Calculated properties

C$_{2}$SiTa (P3m1, No. 156), (0001) plane strained biaxially by -0.5% | DFT (PBE) | density of states within about 0.4 eV of the Fermi level 0.345 states/eV per atom | energy relative to the unstrained cell 0.866 meV/atom | mean in-plane stress, positive in tension -2.086 GPa
monoclinic Br$_{6}$K$_{2}$Sn, -1.5% equibiaxial strain in (001), other strain components zero | r2SCAN meta-GGA | electron effective mass 0.62 m_e
CdMg$_{2}$O$_{4}$Zn (Pm, No. 6) | MACE-MPA-0 (machine-learned potential) | volume 13 Å³/atom
ClO$_{3}$Rb (R3m, No. 160) | DFT (PBEsol) | shear modulus (Hill average) 8.64 GPa | Young's modulus (Hill average) 21.62 GPa | elastic constant C11 36.83 GPa | elastic constant C12 12.23 GPa | elastic constant C13 11.45 GPa
ordered Ga$_{0.5}$Al$_{0.5}$N (P3m1, No. 156), (11$\bar{2}$0) plane strained biaxially by -2.4% | r2SCAN meta-GGA | volume 11 Å³/atom
CrCTe (Cmc21), on the lattice of MoCTe | PBE+D3(BJ) | magnetic moment 0.7 μB/atom
Pb$_{3}$Te$_{4}$Zn (Cmmm, No. 65) | PET-MAD-S 1.6 (machine-learned potential) | lowest optical phonon at the zone centre (negative if imaginary) -58.13 cm⁻¹
Sn3Si2C3 (Amm2), at 9 GPa | DFT (PBE) | longest distance from Si to its first shell of neighbours 2.569 Å | change in volume -10.81 %